SrBiO2Br in Cmcm, O on Br's site | r2SCAN with HSE06 band edges | number of unpaired electrons per defect of charge +1 0.00 | number of unpaired electrons per defect of charge 0 1 | number of unpaired electrons per defect of charge -1 0.00
scandium trifluoride in #221, Ce atom occupying a Sc lattice site (Ce_Sc) | r2SCAN with HSE06 band edges | number of unpaired electrons per defect of charge +1 0.00 | number of unpaired electrons per defect of charge 0 1
ScTaO4 in Pnc2, Zr on Sc's site | r2SCAN with HSE06 band edges (remark: further charges may be stable) | number of unpaired electrons per defect of charge +1 0.00 | number of unpaired electrons per defect of charge 0 1
xenotime erbium orthophosphate, N atom occupying an O lattice site (N_O) | r2SCAN with HSE06 band edges | number of unpaired electrons per defect of charge +1 2 | number of unpaired electrons per defect of charge 0 1 | number of unpaired electrons per defect of charge -1 0.00
Al2MoO6 in P42/mnm, interstitial H | r2SCAN with HSE06 band edges (remark: further charges may be stable) | number of unpaired electrons per defect of charge +1 0.00 | number of unpaired electrons per defect of charge 0 1
AsCsSe2 in #61, Se vacancy (V_Se), Wyckoff 8c, x = 0.14, y = 0.03, z = 0.42 | r2SCAN+rVV10 with HSE06 band edges (remark: further charges may be stable) | number of unpaired electrons per defect of charge +1 1 | number of unpaired electrons per defect of charge 0 0.00
orthorhombic-I HfO2 in Pbca, Ni on Hf's site | r2SCAN with HSE06 band edges | number of unpaired electrons per defect of charge +4 0.00 | number of unpaired electrons per defect of charge +3 1 | number of unpaired electrons per defect of charge +2 0.00 | number of unpaired electrons per defect of charge 0 0.00 | number of unpaired electrons per defect of charge -1 3 | number of unpaired electrons per defect of charge -2 2
Ag2In2Se3Te in #5, Co atom occupying an In lattice site (Co_In) | r2SCAN+rVV10 with HSE06 band edges | number of unpaired electrons per defect of charge 0 4 | number of unpaired electrons per defect of charge -1 3
Al2MgN4Si in #121, Be atom occupying an Al lattice site (Be_Al) | r2SCAN with HSE06 band edges (remark: further charges may be stable) | number of unpaired electrons per defect of charge 0 1 | number of unpaired electrons per defect of charge -1 0.00
ordered Sr0.5Ca0.5O in #141, Li atom occupying a Ca lattice site (Li_Ca) | r2SCAN with HSE06 band edges | number of unpaired electrons per defect of charge +1 0.00 | number of unpaired electrons per defect of charge 0 1 | number of unpaired electrons per defect of charge -1 0.00
BeSe2Zn in #122, vanadium atom occupying a Zn lattice site | r2SCAN with HSE06 band edges | number of unpaired electrons per defect of charge +1 2 | number of unpaired electrons per defect of charge 0 3 | number of unpaired electrons per defect of charge -1 4 | number of unpaired electrons per defect of charge -2 3
Lu2WO6 in P212121, Nb on W's site | r2SCAN with HSE06 band edges | number of unpaired electrons per defect of charge +2 1 | number of unpaired electrons per defect of charge +1 0.00 | number of unpaired electrons per defect of charge 0 1 | number of unpaired electrons per defect of charge -1 0.00
ordered Hf0.5Zr0.5O2 in #65, Ti atom occupying a Zr lattice site (Ti_Zr) | r2SCAN with HSE06 band edges | number of unpaired electrons per defect of charge +2 0.00 | number of unpaired electrons per defect of charge +1 1 | number of unpaired electrons per defect of charge 0 0.00 | number of unpaired electrons per defect of charge -1 1 | number of unpaired electrons per defect of charge -2 2
MgSO4·H2O in C2/c, Mg vacancy | r2SCAN with HSE06 band edges | number of unpaired electrons per defect of charge +2 0.00 | number of unpaired electrons per defect of charge +1 1 | number of unpaired electrons per defect of charge 0 0.00 | number of unpaired electrons per defect of charge -1 1 | number of unpaired electrons per defect of charge -2 0.00
B-tantala, C in an interstitial position (C_i) | r2SCAN with HSE06 band edges | number of unpaired electrons per defect of charge +4 0.00 | number of unpaired electrons per defect of charge +2 0.00 | number of unpaired electrons per defect of charge 0 0.00 | number of unpaired electrons per defect of charge -1 1 | number of unpaired electrons per defect of charge -2 0.00
Na14Cd2O9 in P-3, O vacancy, site 1a at 0 0 0 | r2SCAN with HSE06 band edges (remark: further charges may be stable) | number of unpaired electrons per defect of charge +2 0.00 | number of unpaired electrons per defect of charge +1 1 | number of unpaired electrons per defect of charge 0 0.00